When the aqueous etching reaction in which HF acts with HCl to split the Si–N bond of Si(NH₂)F₂-NHSiH₃ (a model cluster for Si3N4) (associative mechanism, 3 additional explicit waters, preformed etchant complex at 1 mol/L) is calculated with r2SCAN-D4/SMD//B3LYP-D4 (remark: this method missed its lab check), the Gibbs energy of the fourth transition state relative to the separated reactants (Si-N breaks and H transfer, 25 °C) is -55.2 kJ/mol and the Gibbs energy of the product complex relative to the separated reactants (25 °C) is -109.9 kJ/mol.
When hydrolysis of the Si–N bond in the SiCN cluster model SiF₃-NHSi(CH₃)₃ by H2O in aqueous solution (neat H₂O, associative path, 3 added explicit H₂O) is calculated with LC-ωPBE-D3(BJ)/SMD//B3LYP-D4 (remark: this method missed its lab check; no saddle was found, so a constrained structure stands in for it), the Gibbs energy of the fourth transition state relative to the separated reactants (Si-N breaks, 25 °C) is 9.6 kJ/mol.
When the HF/HCl-driven aqueous cleavage of the Si-O bond in the SiO_xN_y model cluster Si(NH₂)₂(OH)-OSiH₃ (associative mechanism, 3 additional explicit waters, preformed etchant complex at 1 mol/L) is calculated with ωB97M-V/SMD//B3LYP-D4 (remark: this method missed its lab check), the Gibbs energy of the fourth transition state relative to the separated reactants (Si-O forms, 25 °C) is -92.6 kJ/mol, the Gibbs energy of the fourth intermediate relative to the separated reactants (adduct, 25 °C) is -108.2 kJ/mol, the Gibbs energy of the fifth intermediate relative to the separated reactants (adduct, 25 °C) is -90.2 kJ/mol, the Gibbs energy of the sixth intermediate relative to the separated reactants (adduct, 25 °C) is -82.6 kJ/mol, the Gibbs energy of the seventh transition state relative to the separated reactants (Si-O breaks, 25 °C) is -79.1 kJ/mol and the Gibbs energy of the product complex relative to the separated reactants (25 °C) is -104.8 kJ/mol.
We ran PBE0-D3(BJ)/SMD//B3LYP-D4 on the HO₂⁻-mediated cleavage of the Si-N bond of the silicon nitride cluster model Si(NH₂)(OH)₂-N(SiH₃)₂ in water, the O-O bond of HO₂⁻ staying intact (plus 3 explicit H2O, etchant conc. 1 M, proceeding associatively) (remark: this method missed its lab check; in ωB97M-V/SMD it lies below a neighboring minimum, so is no barrier from that side) and found that its Gibbs energy of the fourth transition state relative to the separated reactants (H transfer, 25 °C) is 41.3 kJ/mol.
We ran r2SCAN-D4/SMD//B3LYP-D4 on the aqueous-phase reaction of HF plus H₃O⁺ with the germanium silicate model cluster GeF₃–OSi(OH)₃ that breaks the Ge–O bond (associative mechanism, 3 additional explicit waters, preformed etchant complex at 1 mol/L) (remark: this method missed its lab check; in ωB97M-V/SMD it lies below a neighboring minimum, so is no barrier from that side) and found that its Gibbs energy of the fourth transition state relative to the separated reactants (H transfer, 25 °C) is -28.6 kJ/mol.
When the aqueous cleavage of the Ta-O bond of TaO(OH)2-OTaO(OH)2 (a cluster model of Ta2O5) by HF2⁻ (6 further explicit waters, etchant at 1 mol/L, a path on which the metal first binds the new group) is calculated with LC-ωPBE-D3(BJ)/SMD//B3LYP-D4 (remark: this method missed its lab check; no saddle was found, so a constrained structure stands in for it; includes the metal's uptake of water; the metal may hold too few waters; forms with a further bridge, which can be much lower, were left out), the Gibbs energy of the fourth transition state relative to the separated reactants (Ta-O breaks, 25 °C) is -107.3 kJ/mol.
We ran ωB97M-V/C-PCM//B3LYP-D4 on the aqueous cleavage of the Zr-O bond of Zr(OH)3-OZr(OH)3 (a cluster model of ZrO2) by HO2⁻ (keeping its O-O bond) (3 further explicit waters, etchant at 1 mol/L, a path on which the metal first binds the new group) (remark: this method missed its lab check; includes the metal's uptake of water; the metal may hold too few waters; forms with a further bridge, which can be much lower, were left out) and found that its Gibbs energy of the fourth transition state relative to the separated reactants (Zr-O breaks, 25 °C) is -149.6 kJ/mol and its Gibbs energy of the product complex relative to the separated reactants (25 °C) is -154.9 kJ/mol.
When hydrolysis of the Si–O bond in the SiO₂ cluster model SiF₃-OSiH₃ by H2O in aqueous solution (neat H₂O, associative path, 2 added explicit H₂O) is calculated with PBE0-D3(BJ)/SMD//B3LYP-D4 (remark: this method missed its lab check), the Gibbs energy of the fourth transition state relative to the separated reactants (Si-O breaks, 25 °C) is 35.0 kJ/mol and the Gibbs energy of the product complex relative to the separated reactants (25 °C) is 24.8 kJ/mol.
When the aqueous cleavage of the Ge-O bond of Ge(OH)F2-OGe(OH)3 (a cluster model of GeO2) by HF2⁻ (3 further explicit waters, etchant at 1 mol/L, associative path) is calculated with PBE0-D3(BJ)/SMD//B3LYP-D4 (remark: this method missed its lab check), the Gibbs energy of the fourth transition state relative to the separated reactants (Ge-F forms and H transfer, 25 °C) is -8.0 kJ/mol, the Gibbs energy of the fourth intermediate relative to the separated reactants (adduct, 25 °C) is -42.9 kJ/mol, the Gibbs energy of the fifth transition state relative to the separated reactants (H transfer, 25 °C) is -31.6 kJ/mol, the Gibbs energy of the fifth intermediate relative to the separated reactants (adduct, 25 °C) is -38.3 kJ/mol and the Gibbs energy of the sixth transition state relative to the separated reactants (Ge-O breaks, 25 °C) is -20.4 kJ/mol.
When the cleavage of the Si–N bond of the silicon nitride cluster model SiF₃-N(SiH₃)₂ by HF in aqueous solution (plus 4 explicit H2O, etchant conc. 1 M, proceeding associatively) is calculated with PBE0-D3(BJ)/SMD//B3LYP-D4 (remark: this method missed its lab check), the Gibbs energy of the fourth transition state relative to the separated reactants (Si-N breaks, 25 °C) is -9.8 kJ/mol and the Gibbs energy of the product complex relative to the separated reactants (25 °C) is -22.5 kJ/mol.
When the aqueous cleavage of the Si-O bond of Si(OSiH3)F2-OSiH3 (a cluster model of SiO2) by HF2⁻ (6 further explicit waters, etchant at 1 mol/L, associative path) is calculated with ωB97M-V/SMD//B3LYP-D4 (remark: this method missed its lab check), the Gibbs energy of the fourth transition state relative to the separated reactants (Si-O breaks, 25 °C) is 9.0 kJ/mol and the Gibbs energy of the product complex relative to the separated reactants (25 °C) is -4.1 kJ/mol.
We ran ωB97M-V/SMD//B3LYP-D4 on the wet-etch step in which aqueous F⁻ breaks the Si-N bond of the SiCN cluster model SiF₃-N(CH₃)SiH₃ (plus 3 explicit H2O, etchant conc. 1 M, proceeding associatively) (remark: this method missed its lab check) and found that its Gibbs energy of the fourth transition state relative to the separated reactants (Si-N breaks, 25 °C) is -37.3 kJ/mol and its Gibbs energy of the product complex relative to the separated reactants (25 °C) is -54.1 kJ/mol.
We ran ωB97M-V/SMD//B3LYP-D4 on water attack facilitated by H₂SO₄(aq) on the SiN_x model cluster Si(NH₂)₃-N(SiH₃)₂ with rupture of the Si–N bond (associative mechanism, 3 additional explicit waters, preformed etchant complex at 1 mol/L) (remark: this method missed its lab check) and found that its Gibbs energy of the fourth transition state relative to the separated reactants (Si-N breaks, 25 °C) is -39.9 kJ/mol.
When aqueous Si-N scission of Si(NH₂)F₂-N(SiH₃)₂ (SiN cluster model) by 2 HF (associative mechanism, 3 additional explicit waters, preformed etchant complex at 1 mol/L) is calculated with ωB97M-V/C-PCM//B3LYP-D4 (remark: this method missed its lab check), the Gibbs energy of the fourth transition state relative to the separated reactants (Si-N breaks, 25 °C) is -70.1 kJ/mol and the Gibbs energy of the product complex relative to the separated reactants (25 °C) is -110.7 kJ/mol.
When the TiF₃-OSi(OH)₃ + HF₂⁻ reaction in water (Ti–O bond breaking, Ti silicate cluster model) (1 M etchant, 3 more waters treated explicitly, bond from the metal to the incoming group forms first) is calculated with PBE0-D3(BJ)/SMD//B3LYP-D4 (remark: this method missed its lab check; includes the metal's uptake of water; the metal may hold too few waters; forms with a further bridge, which can be much lower, were left out), the Gibbs energy of the fourth transition state relative to the separated reactants (Ti-O breaks, 25 °C) is -45.6 kJ/mol and the Gibbs energy of the product complex relative to the separated reactants (25 °C) is -74.5 kJ/mol.
When the breaking of the Si-N bond by HF₂⁻(aq) in SiN_x modeled as the cluster SiF₃-NHSiF₃ (plus 3 explicit H2O, etchant conc. 1 M, proceeding associatively) is calculated with ωB97M-V/C-PCM//B3LYP-D4 (remark: this method missed its lab check), the Gibbs energy of the fourth transition state relative to the separated reactants (2 H transfers, 25 °C) is -7.0 kJ/mol, the Gibbs energy of the fifth transition state relative to the separated reactants (H transfer, 25 °C) is -42.9 kJ/mol, the Gibbs energy of the fifth intermediate relative to the separated reactants (adduct, 25 °C) is -50.9 kJ/mol, the Gibbs energy of the sixth transition state relative to the separated reactants (Si-N breaks, 25 °C) is -40.6 kJ/mol and the Gibbs energy of the product complex relative to the separated reactants (25 °C) is -92.1 kJ/mol.
When the Si-Si bond scission of the silicon model cluster SiF₃-SiF₃ by F⁻ in water (plus 3 explicit H2O, etchant conc. 1 M, proceeding associatively) is calculated with ωB97M-V/C-PCM//B3LYP-D4 (remark: this method missed its lab check; in ωB97M-V/SMD it lies below a neighboring minimum, so is no barrier from that side), the Gibbs energy of the fourth transition state relative to the separated reactants (H transfer, 25 °C) is -59.6 kJ/mol and the Gibbs energy of the fifth transition state relative to the separated reactants (Si-O forms and 2 H transfers, 25 °C) is -58.0 kJ/mol.